r2SCAN+rVV10 predicts that amorphous HfZrOx (Hf:Zr = 86:14) (remark: a learned potential made the glass) has a density of 9.001 g/cm³, a Young's modulus of 152 GPa, a mean coordination of the cations of 6.50, a mean bond length of 2.110 Å and a formation energy of -3.73 eV/atom.
r2SCAN gives amorphous Ge31S50Se19 (remark: a learned potential made the glass) a static dielectric constant of 6.03.
r2SCAN with HSE06's shift gives amorphous La39Hf32Al29 oxide (remark: a learned potential made the glass) a calculated Tauc gap of 5.70 eV and a refractive index at 633 nm of 1.963.
r2SCAN gives amorphous Sn58Zr22Hf14In6 oxide (remark: a learned potential made the glass) a static dielectric constant of 16.6.
r2SCAN predicts that amorphous Zn0.69In0.24W0.07O1.26 (remark: a learned potential made the glass) has a static dielectric constant of 14.9.
r2SCAN with HSE06's shift gives amorphous hafnium aluminum zirconium oxynitride (Al/(Hf+Al+Zr) = 0.18, Zr/(Hf+Al+Zr) = 0.14, N/(N+O) = 0.18) (remark: a learned potential made the glass) a calculated Tauc gap of 4.23 eV and a refractive index at 633 nm of 2.196.
r2SCAN with HSE06's shift gives amorphous Ti0.45Te0.55O2 (remark: a learned potential made the glass) a calculated Tauc gap of 3.57 eV and a refractive index at 633 nm of 2.280.
r2SCAN+rVV10 gives amorphous Ge45Sb20S35 (remark: a learned potential made the glass) a density of 4.467 g/cm³, a Young's modulus of 40.0 GPa, a mean coordination of 3.14, a mean bond length of 2.485 Å and a formation energy of -0.0554 eV/atom.
r2SCAN+rVV10 gives amorphous Zr0.64Ti0.08Nb0.06Te0.22O2.03 (remark: a learned potential made the glass) a density of 5.287 g/cm³, a Young's modulus of 105 GPa, a mean coordination of the cations of 5.83, a mean bond length of 2.086 Å and a formation energy of -3.01 eV/atom.
r2SCAN with HSE06's shift predicts that amorphous Ge–S (30 at.% Ge and 70 at.% S) (remark: a learned potential made the glass) has a refractive index at 1550 nm of 2.008.
r2SCAN+rVV10 gives amorphous Ge0.23Sb0.18Te0.18Se0.41 (remark: a learned potential made the glass) a density of 5.071 g/cm³, a Young's modulus of 21.7 GPa, a mean coordination of 2.71, a mean bond length of 2.587 Å and a formation energy of -0.118 eV/atom.
r2SCAN gives amorphous Sn0.75Al0.17In0.08O1.875 (remark: a learned potential made the glass) a static dielectric constant of 13.0.
r2SCAN+rVV10 gives amorphous Si–N (79 at.% Si and 21 at.% N, 2.382 g/cm3) (remark: a learned potential made the glass) a Young's modulus of 130 GPa, a mean coordination of 3.74, a mean bond length of 2.170 Å, a formation energy of -0.145 eV/atom and a pressure of -2.6 GPa.
r2SCAN predicts that amorphous Sn44In36W20 oxide (remark: a learned potential made the glass) has a static dielectric constant of 13.8.
r2SCAN with HSE06's shift gives amorphous Si0.1Se0.76S0.14 (remark: a learned potential made the glass) a refractive index at 1550 nm of 2.375.
r2SCAN+rVV10 predicts that amorphous Si57Al43 oxynitride with 52% N (remark: a learned potential made the glass) has a density of 2.985 g/cm³, a Young's modulus of 187 GPa, a mean coordination of the cations of 4.15, a mean bond length of 1.766 Å and a formation energy of -2.03 eV/atom.
r2SCAN+rVV10 predicts that amorphous hafnium zirconium aluminum silicon oxynitride (Zr/(Hf+Zr+Al+Si) = 0.29, Al/(Hf+Zr+Al+Si) = 0.2, Si/(Hf+Zr+Al+Si) = 0.16, N/(N+O) = 0.4) (remark: a learned potential made the glass) has a density of 6.457 g/cm³, a Young's modulus of 152 GPa, a mean coordination of the cations of 5.40, a mean bond length of 2.043 Å and a formation energy of -2.65 eV/atom.
r2SCAN+rVV10 predicts that amorphous Al0.56Hf0.34Nb0.1O1.77 (remark: a learned potential made the glass) has a density of 5.824 g/cm³, a Young's modulus of 144 GPa, a mean coordination of the cations of 5.37, a mean bond length of 1.952 Å and a formation energy of -3.35 eV/atom.
r2SCAN with HSE06's shift gives 45.5SiO2-19.8Al2O3-34.7HfO2 glass (mol%) (remark: a learned potential made the glass) a calculated Tauc gap of 6.00 eV and a refractive index at 633 nm of 1.721.
r2SCAN with HSE06's shift predicts that amorphous Si0.22Te0.78 (remark: a learned potential made the glass; this method failed a lab check: Tauc gap, between like materials) has a calculated Tauc gap of 0.941 eV.
r2SCAN with HSE06's shift gives amorphous In0.54Zn0.46O1.27 (remark: a learned potential made the glass) a refractive index at 633 nm of 2.168.
r2SCAN+rVV10 predicts that amorphous C-H-Si (13 at.% H and 11 at.% Si, balance C, 2.675 g/cm3) (remark: a learned potential made the glass) has a Young's modulus of 325 GPa, a mean coordination of 3.55, a mean bond length of 1.616 Å, a formation energy of 0.445 eV/atom and a pressure of 9.5 GPa.
r2SCAN+rVV10 predicts that amorphous silicon aluminum oxynitride (Al/(Si+Al) = 0.11, N/(N+O) = 0.4) (remark: a learned potential made the glass) has a density of 2.684 g/cm³, a Young's modulus of 145 GPa, a mean coordination of the cations of 4.01, a mean bond length of 1.696 Å and a formation energy of -2.12 eV/atom.
r2SCAN with HSE06's shift gives amorphous La32Zr29Mg21Hf18 oxide (remark: a learned potential made the glass) a calculated Tauc gap of 5.26 eV and a refractive index at 633 nm of 2.042.
r2SCAN+rVV10 predicts that amorphous Si–Te (25 at.% Si and 75 at.% Te) (remark: a learned potential made the glass) has a density of 4.727 g/cm³, a Young's modulus of 17.0 GPa, a mean coordination of 2.54, a mean bond length of 2.595 Å and a formation energy of 0.0399 eV/atom.
r2SCAN+rVV10 gives amorphous Sn0.61Ga0.3Ge0.09O1.85 (remark: a learned potential made the glass) a density of 6.111 g/cm³, a Young's modulus of 125 GPa, a mean coordination of the cations of 5.45, a mean bond length of 2.008 Å and a formation energy of -1.80 eV/atom.
r2SCAN+rVV10 predicts that amorphous Hf0.51Zr0.25Si0.12Ta0.12O2.06 (remark: a learned potential made the glass) has a density of 7.501 g/cm³, a Young's modulus of 128 GPa, a mean coordination of the cations of 6.05, a mean bond length of 2.064 Å and a formation energy of -3.51 eV/atom.
r2SCAN gives amorphous Ta0.52Y0.37Si0.11O2.075 (remark: a learned potential made the glass) a static dielectric constant of 17.5.
r2SCAN with HSE06's shift gives 93.6ZrO2-6.4Y2O3 glass (mol%) (remark: a learned potential made the glass) a calculated Tauc gap of 5.01 eV and a refractive index at 633 nm of 2.188.
r2SCAN with HSE06's shift predicts that amorphous Ag0.05As0.06Se0.89 (remark: a learned potential made the glass; this method failed a lab check: Tauc gap, between like materials) has a calculated Tauc gap of 1.20 eV.
r2SCAN with HSE06's shift gives amorphous Ge0.39Se0.61 (remark: a learned potential made the glass) a refractive index at 1550 nm of 2.841.
r2SCAN with HSE06's shift predicts that amorphous Sn0.11Te0.89 (remark: a learned potential made the glass) has a refractive index at 1550 nm of 5.413.